oxygen vacancy near the interface of germanium (001) with Al2O3, 6.0 Å deep in a-Al2O3 on the lower Ge(001) face, interface 2, 3 Al neighbours | HSE06 (remark: one site in one model; includes a wider rearrangement of the stack; not converged with the cell's size; a lower structure may be missing; this method missed its lab check) | effective correlation energy U (negative for negative-U behavior), charge state +1: 0.52 eV
amorphous In2O3, O atom (bonded to 4 In; to 3 In without the defect; 3.81 Å from the defect) at interstitial H (charge -1; as a hydroxyl; nearest metals In at 2.6 Å, In at 2.7 Å, In at 2.9 Å, In at 3.2 Å and In at 3.2 Å) | r2SCAN (remark: not checked against measurements; a learned potential made the glass; metals trap two of the electrons, and in HSE06 such forms are almost never as stable as charge +1; includes a lasting rearrangement of the glass; without the cell's charged background, about 0.2 eV higher per unit of positive charge; with the core hole its sign may differ) | ΔEB(O 1s, initial state) with respect to the pristine-film O average: 0.33 eV | defect-induced initial-state shift in the O 1s binding energy of the same atom: 0.38 eV
bare W(110), C atom (bonded to 3 H and C; C-C 1.52 Å) of intact adsorbed AlEt3, coverage 0.88 per nm² | PBEsol ΔSCF on r2SCAN+rVV10 geometries (remark: its lab check passed, but had no case like this; at best metastable, as a reacted form is lower) | binding energy of the C 1s photoemission line (zero at the Fermi level, calibrated using one measured line): 284.61 eV
aqueous reaction Si(NH2)3-NH2 + HF2⁻ (Si–N scission, SiN_x cluster model), 2 additional explicit H₂O, etchant at 1 mol L⁻¹, alternative pathway (associative) rather than the lowest found | DLPNO-CCSD(T)/CBS//B3LYP-D4 plus ωB97M-V/SMD solvation (remark: this method missed its lab check; ωB97M-V's Si-N barriers are far below those from measured etch rates) | activation free energy at 25 °C (largest rise from the reactants or any earlier minimum): 53.1 kJ/mol
cleavage reaction N2H4(a) → 2 NH2(a) on the CO-covered Mo(321) facet (9.0 CO per square nanometre), slab cell with a surface area of 1.11 nm² | rev-vdW-DF2 (remark: this method missed its lab check on clean surfaces' barriers; the layer has a lower arrangement that the search missed; counts from the reactant's rearranged layer; the search may have missed a lower arrangement of the layer) | transition-state energy relative to that on the clean surface, both referenced to the gas phase: -0.20 eV
4H-SiC, Ti_Si-S_C complex, 4H polytype, charge +1, spin 1/2, on the quasi-cubic site of C and the quasi-cubic site of Si, about Cs symmetry, nucleus: Ti with 4 C at 1.97 to 2.40 Å, 1 S at 2.39 Å and 1 Si at 2.64 Å, part of the defect and with the most spin | HSE06 (remark: transition-metal guests' couplings missed their lab check; not fully relaxed; much of the isotropic part may be the PAW potential's error; the orbital term is left out, and may be large) | principal value of A(⁴⁷Ti) with the smallest magnitude: 21.9 MHz | ⁴⁷Ti principal hyperfine coupling constant (intermediate in magnitude): 21.9 MHz | largest-magnitude principal value of the ⁴⁷Ti hyperfine tensor: 57.9 MHz | core-polarization contribution to the ⁴⁷Ti isotropic hyperfine coupling: 42.9 MHz
Ti at the Σ9 (114)[1-10] symmetric tilt grain boundary in fcc Rh, substituting for Rh, 3.26 solute atoms per nm² | r2SCAN | closest Ti-Ti approach: 2.69 angstrom | min. Ti-Rh interatomic distance, d_min: 2.73 angstrom | Bader-analysis charge state of the titanium solute (negative = electrons gained): 1.37 e | increase in normal expansion over the pure, solute-free grain boundary: 0.04 angstrom
amorphous indium gallium zinc oxide with an atomic ratio of In:Ga:Zn = 1:2:1, O atom (bonded to 1 In and 2 Ga at 1.82 to 2.04 Å), defect-free quenched configuration #8 | HSE06 on r2SCAN geometries (remark: such values missed their lab check; a learned potential made the glass; the sign means little, as η is near 1) | ¹⁷O quadrupolar coupling constant C_Q: 3.80 MHz
HfN (Fm-3m), Cr on Hf's site, rich limits set by the pure elements or spontaneous vacancies, ignoring other compounds | r2SCAN (remark: not checked against measurements) | defect formation energy of dissolved Cr, Hf-rich chemical potentials, bulk Cr reference: 2.12 eV | defect formation energy of dissolved Cr, N-rich chemical potentials, bulk Cr reference: 1.24 eV
hexagonal La2O3 (P-3m1), Bi_La, spin state with total moment 0 μB for defect charge +2 and 1 μB for defect charge +1 | DD-r2SCAN (remark: one charge is never the lowest (negative U)) | double donor level (+2/+1) above Ev: 2.29 eV | double donor level (+2/+1) below Ec: 3.75 eV
Ga incorporated at one Si lattice site in the surface plane of CoSi2(110) with mixed Co–Si termination | RPBE on rescaled rev-vdW-DF2 geometries (remark: the same calculation in rev-vdW-DF2 missed its lab check on pure metals) | substitution energy of Ga for Si (Ga referenced to gas-phase GaH3 minus 3/2 H2, Si to solid Si): -1.07 eV | segregation energy E_seg with respect to the same type of site at a depth of 3.8 Å (negative if this site is favoured): -0.54 eV
Si on Hf's site near the interface of monoclinic HfO2(001) on amorphous SiO2, distance from interface 1 into m-HfO2: 3.9 Å, site bonded to 7 oxygen atoms | TASK (remark: one site in one model; includes a wider rearrangement of the stack; the same calculation in HSE06 missed its lab check) | effective correlation energy U (negative for negative-U behavior), charge state 0: 4.15 eV
amorphous-phase Hf2Si2O5N2, one N2 molecule | r2SCAN on r2SCAN+rVV10 geometries (remark: not checked against measurements; a learned potential made the glass; for the intact gas, which may also react with the glass; in some cells the barrier is only a lower bound for its path, or the gas is partly an ion, which semilocal DFT favours) | 5-cell median of the bottleneck energy on the easiest permeation path through the glass, relative to the permeant in vacuum: 3.00 eV | diffusion energy barrier ΔE_diff (top of the easiest pathway through the glass, with the lowest-energy site as zero), median value for 5 cells: 2.66 eV
gaseous WF5(NHtBu), name: (tert-butylamido)pentafluorotungsten | G0W0@ωB97X-D3(BJ)//ωB97X-D3(BJ) (remark: not checked against measurements) | BE of occupied level 19 (levels counted from the highest, degeneracies grouped): 17.9 eV | BE of occupied level 20 (levels counted from the highest, degeneracies grouped): 18.5 eV | BE of occupied level 21 (levels counted from the highest, degeneracies grouped): 19.5 eV | BE of occupied level 22 (levels counted from the highest, degeneracies grouped): 23.1 eV | BE of occupied level 23 (levels counted from the highest, degeneracies grouped): 25.1 eV | BE of occupied level 24 (levels counted from the highest, degeneracies grouped): 28.5 eV
a-SiO_x with x = 1.5 (simulation cell: Si44O66), one NH3 molecule, at one cell's bottleneck, in a ring of 8 Si and 7 O atoms, centred 1.72 Å from the nearest atom of the undisturbed glass, closest contact H to O 1.90 Å, at the transition state | r2SCAN+rVV10 (remark: the glass is a bond-switching model; for the intact gas, which may also react with the glass) | q_Bader(molecule): 0.03 e | maximum intramolecular bond distance: 1.025 angstrom | largest single-atom displacement of the glass network: 0.71 angstrom | host strain energy: 2.07 eV
vacant Si site near the interface of SiO2 on 4H-SiC(11-20), 2.3 Å into the 4H-SiC from interface 1, at a site bonded to 4 C, Fermi level at the VBM of 4H-SiC, against Si | r2SCAN (remark: one site in one model; the defect moves or rebonds away from this site; a broken-symmetry spin state; not checked against measurements) | E_f (q = 0): 6.69 eV
the gas-phase ion-pair formation e⁻ + NiCl2(tmeda) → NiCl2⁻ + tmeda⁺ + e⁻, tmeda: tetramethylethylenediamine | PBE0-D3(BJ)//ωB97X-D3(BJ) (remark: not checked against measurements) | thermodynamic energy threshold E_thr at 0 K: 6.30 eV
F* on Ir(211) with 12.8 pre-adsorbed F* per nm², slab cell with a surface area of 1.09 nm² | RPBE//rev-vdW-DF2 (remark: the same calculation in rev-vdW-DF2 missed its lab check on clean surfaces) | adsorption energy (negative values indicate binding): -3.15 eV | adsorption energy difference from the bare surface (positive if weaker): 0.64 eV
polar orthorhombic HfO2 (Pca21), Si_Hf-Mg_Hf complex, charge -1, spin 1/2, about C1 symmetry, nucleus: Hf with 7 O at 2.03 to 2.44 Å, 2.44 Å from the atom with the most spin | r2SCAN on HSE06 geometries (remark: this charge is never the stable one; the electron may be partly the host's own) | Voronoi spin population of the atom: -0.004 electrons
H_i defect in amorphous In-Sn-Zn oxide, cation ratio In:Sn:Zn = 3:1:2, averaged over samples, Fermi level at EC, chemical potential from ½H2 | HISS (remark: a learned potential made the glass; the activation energy is too high, to judge by measurements on In-Ga-Zn oxides) | combined formation (lowest) and long-range migration energy, E_f + Eb, in the +1 charge state: 0.22 eV
RhAl (Pm-3m), shear plane (110), shear direction [1-11], remaining stresses zero | r2SCAN | interatomic distance of the Rh-Rh neighbours stretched most by the load at 17.5% strain in shear: 3.297 angstrom | interatomic distance of the Rh-Rh neighbours stretched most by the load at 21% strain in shear: 3.360 angstrom | interatomic distance of the Rh-Rh neighbours stretched most by the load at 24.5% strain in shear: 3.420 angstrom | interatomic distance of the Rh-Rh neighbours stretched most by the load at 28% strain in shear: 3.477 angstrom | interatomic distance of the Rh-Rh neighbours stretched most by the load at 31.5% strain in shear: 3.531 angstrom
β-Si3N4(0001) with 6.0 NH2 and 6.0 NH per nm², reaction N-Zr(C5H5)(NH2)2* + NH3 → N-Zr(NH2)3* + CpH (co-reactant's ligand exchange; following N-H* + ZrCp(NMe2)3 → N-Zr(C5H5)(NMe2)2* + HNMe2 and then N-Zr(C5H5)(NMe2)2* + NH3 → N-Zr(C5H5)(NH2)(NMe2)* + HNMe2 and then N-Zr(C5H5)(NH2)(NMe2)* + NH3 → N-Zr(C5H5)(NH2)2* + HNMe2; the grafted Zr is bonded to one NH of the surface), 1.50 nm² cell | rev-vdW-DF2//r2SCAN+rVV10 (remark: r2SCAN+rVV10 missed its lab check on barriers; a higher saddle may lie on the way) | ΔE‡ relative to the adsorbed reactants: 1.94 eV | energy of the transition state with respect to the infinitely separated reactants: 1.28 eV | E(TS) − E(adsorbed products): 0.46 eV
Si0.5Ge0.5(100) with OH on the Si atom and H on the Ge atom of every dimer, alternating sides along the row, band of the bend of OH bonded to Si (mixed with the Si-O stretch of OH bonded to Si; motion of the slab's own bonds; 2 modes per cell) at the reacting site after the step O-H* + SiMe3(NMe2) → O-SiMe3* + HNMe2, 1.2 nm² per periodic cell | PBEsol (remark: not checked against measurements; one random arrangement of the alloy; the product may have lower forms) | integrated IR absorption intensity per cell, polarised along the surface normal: 6.4 km/mol
α-cristobalite SiO2(101) with 4.9 single silanols per nm², band of the bend of OH bonded to Si (the higher in wavenumber of 2 such; one mode per cell) at the reacting site after the step Ru(chd)(CO)3 → Ru(chd)(CO)2* + CO (chd = 1,3-cyclohexadiene), 1.6 nm² cell | rev-vdW-DF2 (remark: such values missed their lab check in r2SCAN+rVV10; the product may have lower forms) | harmonic frequency: 972 cm-1
diamond cubic Si (Fd-3m), Co_i-Sn_Si complex, charge +1, spin 1, about C2v symmetry, nucleus: Sn with 4 Si at 2.52 to 2.57 Å and 1 Co at 2.85 Å, part of the defect, 2.85 Å from the atom with the most spin | HSE06 | Voronoi spin population of the atom: -0.014 electrons | s-orbital spin population in the atom's PAW sphere: 0.001 electrons | p-projected spin magnetization within the atom's PAW sphere: -0.012 electrons | d contribution to the site's PAW-sphere spin magnetisation: 0.003 electrons | f-orbital spin population in the atom's PAW sphere: 0.001 electrons
reaction Ru(C2H5)Cp(CO)2* → RuCp(CO)2* + C2H5* on Ru(10-15) precovered with 8.9 O per nm², slab cell with a surface area of 1.69 nm² | harmonic transition-state theory on r2SCAN+rVV10//rev-vdW-DF2 (remark: the same calculation in rev-vdW-DF2 missed its lab check on clean surfaces' barriers; the layer rearranges into a higher form than its reference, and a lower one may exist; the layer has a lower arrangement that the search missed; the program warned about an electronic state; the search may have missed a lower arrangement of the layer; may be too fast, as any rise to the separated fragments isn't counted) | log10 k_fwd (s⁻¹) at 200 °C: 4.8 | log10 k_fwd (s⁻¹) at 300 °C: 6.4 | log10 k_fwd (s⁻¹) at 400 °C: 7.6
amorphous indium gallium zinc oxide with an atomic ratio of In:Ga:Zn = 1:3:2, Ga atom (neighbours O at 1.78, 1.80, 1.88 and 2.01 Å; nearest metal Ga at 2.80 Å; 2.1 Å from the defect) at an O vacancy (charge +1; the missing O was bonded to 3 Ga; nearest metals Ga at 2.1 Å, Ga at 2.5 Å, Ga at 2.6 Å, Zn at 2.7 Å and Ga at 3.5 Å) | LAK on r2SCAN geometries (remark: not checked against measurements; a learned potential made the glass; the isotropic part lacks core polarization; this form is never the stable one in HSE06) | ⁶⁹Ga isotropic hyperfine coupling constant: 94.0 MHz | principal value of A(⁶⁹Ga) with the smallest magnitude: 89.0 MHz | ⁶⁹Ga hyperfine coupling Ayy (intermediate-magnitude principal value): 90.0 MHz | largest-magnitude principal component of the gallium-69 hyperfine interaction: 103 MHz
the aqueous cleavage of the Si-N bond of Si(NHSiH3)(NH2)2-NH2 (a cluster model of silicon nitride) by two HF, 3 further explicit waters, etchant at 1 mol/L, its parts already together, associative path | LC-ωPBE-D3(BJ)/SMD//B3LYP-D4 (remark: this method missed its lab check; ωB97M-V's Si-N barriers are far below those from measured etch rates) | Δ‡G at 25 °C (greatest increase from the reactants or any preceding local minimum, counting those off the path): 45.0 kJ/mol | log₁₀(k_TST/s⁻¹) per bond (25 °C, [preassociated etchant] = 1 M): 4.9
gaseous Co(CO), name: carbonylcobalt | binary-encounter-Bethe (BEB) theory on G0W0 levels//ωB97X-D3(BJ) (remark: not checked against measurements; spin-contaminated) | electron-impact ionization rate constant (Maxwellian EEDF, Te = 2 eV): 6.4e-16 m³/s | electron-impact ionization rate constant (Maxwellian EEDF, Te = 3 eV): 3.2e-15 m³/s | electron-impact ionization rate constant (Maxwellian EEDF, Te = 5 eV): 1.4e-14 m³/s | electron-impact ionization rate constant (Maxwellian EEDF, Te = 10 eV): 5.9e-14 m³/s
C incorporated on the Si sublattice where C54-type TiSi2(001) coherently joins O-terminated low-quartz SiO2(0001), Si site at 1.2 Å from the interface plane, coverage one atom per 0.59 nm², 1:1 matching of surface cells, rotation 0.1°, SiO2 strain -2.9% and -3.4%, lattice setting a ≤ b ≤ c | r2SCAN (remark: not checked against measurements; an idealized interface, with no sites tried inside the SiO2; the solute relaxes over 1 Å off that site) | segregation energy from its most stable form, off the lattice sites beside an empty Si site, in bulk TiSi2 (negative if bound): -2.96 eV
zinc-blende ZnS (F-43m), vacancy of Zn, net spin 0 μB at charge 0 and 1 μB at charge -1 | r2SCAN (remark: the spin is unsure; one charge is never the lowest (negative U); one vibration describes it poorly; less sure for a partly filled level; such values missed their lab check) | effective phonon energy ħΩ in charge state 0, along the 0/-1 configuration coordinate: 38 meV | S (q = -1, from the q = 0 geometry): 83 | effective phonon energy ħΩ in charge state -1, along the 0/-1 configuration coordinate: 32 meV
regular Si-Si bond near the SiO2/Si0.75Ge0.25(001) interface with Si0.75Ge0.25 strained to Si, 1.5 Å into the Si0.75Ge0.25 from interface 1, total charge +1, reaction: Si-H-Si → Si-Si + H on a nearby anion | r2SCAN + harmonic transition-state theory (remark: one path at one site in one model; only H's modes are counted; no tunnelling; not checked against measurements) | kH/kD for the forward reaction at 125 °C: 2.2 | kH/kD for the forward reaction at 400 °C: 1.7 | reverse H/D kinetic isotope effect at 125 °C: 4.5 | reverse H/D kinetic isotope effect at 400 °C: 2.6